First-principles data

CdFeF4 in C2/c (double counting: following, kelvin: 600) was studied in PBEsol+DMFT at 600 K, paramagnetic, where its paramagnetic DMFT band gap equals 3.4 eV, its largest long-lived local moment along one axis in paramagnetic DMFT equals 3.9 μB and its maximum instantaneous local moment along a single axis (DMFT) equals 3.94 μB.